Calculated properties

| compound | functional | remark | thermochemical threshold E_th(0 K) [eV] |
|---|---|---|---|
| gas-phase ion-pair formation e⁻ + PtHMe3 → PtHMe2⁺ + CH3⁻ + e⁻ | r2SCAN-D4//ωB97X-D3(BJ) | not checked against measurements | 8.70 |
| the gas-phase dissociative electron attachment e⁻ + Hf(MeCp) → Hf + MeCp⁻ | CCSD(T)//ωB97X-D3(BJ) | not checked against measurements; spin-contaminated; an atom's spin-orbit lowering may be too small | 2.68 |
| the gas-phase dissociative ionization e⁻ + Rh(NMe2)3 → Rh(NMe2)2 + NMe2⁺ + 2 e⁻ | B2GP-PLYP-D3(BJ)//ωB97X-D3(BJ) | not checked against measurements; a ground state's spin is unsure; the ion is taken intact, though it has a lower isomer | 11.55 |
| gas-phase dissociative ionization e⁻ + GaH2(OiPr) → GaH(OiPr)⁺ + H + 2 e⁻ | CCSD(T)//ωB97X-D3(BJ) | not checked against measurements | 10.21 |